Computed values

A sheet of Sc3SbAs2Se3Te6 was studied in PBE, where its E_f equals -0.70 eV atom⁻¹.

Ca₃MgF₈ [Pm3̄m] was studied in PBE (remark: doubtful: it includes the strain energy of another functional's geometry), where its E_f equals -3.80 eV atom⁻¹.

CdHg₆Se₂Te₅ [R3m] was studied in MACE-MPA-0 (machine-learned potential), where its E_f equals -0.23 eV atom⁻¹.

Within r2SCAN, MgCdZn₆O₈ [Cm] is found to have an E_f of -1.71 eV atom⁻¹.

Within r2SCAN, CdZn2S2Se [I-4m2] is found to have an E_f of -0.86 eV atom⁻¹.

Within PET-OMAD-S+D3(BJ) (machine-learned potential), CdZnCl₂Br₂ [Cm] is found to have an E_f of -1.11 eV atom⁻¹.

Within SevenNet-l3i5 (machine-learned potential), Al₃P₂As [P3m1] is found to have an E_f of -0.60 eV atom⁻¹.

TaNb3P4 [C2] was studied in PBE (remark: doubtful: it includes the strain energy of another functional's geometry), where its E_f equals -1.02 eV atom⁻¹.

InGaAl₂N₄ [P3m1] was studied in PBE (remark: doubtful: it includes the strain energy of another functional's geometry), where its E_f equals -0.73 eV atom⁻¹.

In₂AlGaSb₄ [I4̄2m] was studied in r2SCAN (remark: doubtful: it includes the strain energy of another functional's geometry), where its E_f equals -0.24 eV atom⁻¹.

Within PET-OMat-S+D3(BJ) (machine-learned potential), Ga₄Al₃PAs₆ [R3m] is found to have an E_f of -0.35 eV atom⁻¹.

La9Pd4Pt2 [P1] was studied in rSCAN (remark: doubtful: it includes the strain energy of another functional's geometry), where its E_f equals -0.81 eV atom⁻¹.